Simulation summary

Compound; Space group; System; Method; Remark; Result
amorphous InGaZnO4 (cooled at 270 K/ps); -; "O atom (bonded to 1 In and 2 Ga; 3.53 Å from the defect) at interstitial H (charge +1; as a hydroxyl; nearest metals Ga at 2.3 Å, In at 2.5 Å, Ga at 2.5 Å, Zn at 2.6 Å and Ga at 2.7 Å)"; HSE06 on r2SCAN geometries; "such values missed their lab check; a learned potential made the glass"; quadrupole coupling C_Q of ¹⁷O 5.92 MHz
Ag_3 on the α-cristobalite SiO2(101) surface, surface F concentration 4.9 nm⁻²; -; energetically preferred 3D or upright adsorption geometry; r2SCAN+rVV10; -; "shortest Ag-Ag distance within the cluster 2.59 Å; shortest distance to a surface O atom 2.53 Å; net Bader charge on the cluster 0.08 e; net Hirshfeld spin moment on the cluster 0.9 μB; adhesion energy against the free cluster frozen in this shape (positive if bound) 0.55 eV"
beta-Ga2O3; -; Ga self-interstitial, total magnetic moment 1 μB for q = +2 and 0 μB for q = +1; HSE06 + one-dimensional multiphonon theory; "one charge is never the lowest (negative U); from an extrapolated curve; near or past the s-wave limit, so it only shows fast capture; such values missed their lab check badly, and real capture can be far faster"; "direct multiphonon capture cross-section at 300 K (electron capture at charge +2) 4.3e-12 cm²; direct multiphonon capture cross-section at 150 K (electron capture at charge +2) 8.8e-12 cm²; direct multiphonon capture cross-section at 450 K (electron capture at charge +2) 2.8e-12 cm²; direct multiphonon capture coefficient at 300 K (electron capture at charge +2) 9.7e-05 cm³/s; activation energy of the capture cross-section near 300 K (electron capture at charge +2) -0.03 eV"
AlIr; Pm-3m; Zr substituting for Al at the (110) antiphase boundary, displacement vector 1/2[1-11], after lateral displacement from the ideal structure; RPBE on r2SCAN geometries; not checked against measurements; segregation energy (on the site nearest the fault plane, negative if bound) -0.584 eV
the reaction SiH2N(CH3)2* → N(CH3)2* + SiH2* on Si-terminated C54-TiSi2(111); -; -; harmonic transition-state theory on RPBE//rev-vdW-DF2; -; "log10 of the forward rate constant in s⁻¹ (200 °C) 8.0; log10 of the forward rate constant in s⁻¹ (300 °C) 9.1; log10 of the forward rate constant in s⁻¹ (400 °C) 9.8; log10 of the backward rate constant in s⁻¹ (300 °C, per site at unit coverages) 11.7"
aqueous [Cu(C3H4N2)2]⁺; -; "linear, singlet, ligand bound by 2 ring N, protonated at ring N ×2; ligand, in any protonation state: imidazole"; ωB97M-V/SMD//B3LYP-D4 with no outer waters; -; "HOMO energy -9.332 eV; LUMO energy (may be a diffuse state) 0.900 eV; continuum solvation energy -196.4 kJ/mol; dipole moment (about the center of mass) 2.74 D"
polar orthorhombic (Pca21) ZrO2 with Y on 6.25% of the cation sites and compensating vacancies on 1.56% of the O sites; -; stress-free, one quasi-random Zr30Y2O63 cell, uniform polarization reversal through the tetragonal structure; r2SCAN+rVV10; not checked against measurements; "switching barrier 30.8 meV per formula unit; energy of the reversed state relative to the start, with the dopants left in place 14.2 meV per formula unit"
CSi; F-43m; C primary knock-on atom (PKA), one 29.7 eV recoil event along [-0.08 -1 -0.75] in a 184-atom cell at 0 K, 4-fold coordinated by Si, launched 33° from the vector to a bonded neighbour, initial line of flight passing 0.5 Å from the C atom 3.0 Å ahead; RPBE on r2SCAN geometries; not checked against measurements; potential energy over the perfect crystal's (at the trajectory's highest frame) 22.50 eV
free-standing ZrO2 slab (parent phase: antipolar orthorhombic Pbca, orientation: (011), cation layers: 8); -; indexed in a 10.1 × 5.3 × 5.1 Å basis, double-sided H2O adsorption, 6 per side per 74 Å² cell; r2SCAN on r2SCAN+rVV10 geometries; "not checked against measurements; sensitive to the arrangement of H"; magnitude of the difference between its faces' vacuum levels 0.01 eV
an O vacancy in amorphous In-Ga-Zn oxide (In:Ga:Zn = 2:1:1); -; mean over 3 sites with 2 In + 2 Zn around the O site, Fermi level at the conduction band minimum, against ½O2; HSE06; "a learned potential made the glass; not checked against measurements; some of its traps are shallow in r2SCAN, and may ionise in a larger cell"; formation energy (charge 0) 3.65 eV
dissociation of adsorbed CHNH2 into adsorbed CHNH and H on Mo(321); -; -; rev-vdW-DF2; -; "N-H distance in the transition state (breaking bond) 1.31 Å; magnitude of the transition state's imaginary frequency (rigid slab) 1209 cm-1; net Bader charge on the adsorbate in the transition state -0.86 e; zero-point correction to the forward barrier -0.19 eV"
gas-phase reaction SbH2(SMe) → SbH2 + SMe; -; -; PBE0-D3(BJ); -; "Sb-S distance to the leaving ligand in the reactant 2.409 Å; total Wiberg-Mayer bond order to the leaving ligand 0.98; relaxed force constant of the bond that breaks 186 N/m; Bader charge on the leaving ligand in the reactant -0.38 e; electronic dissociation energy to unrelaxed fragments 247 kJ/mol"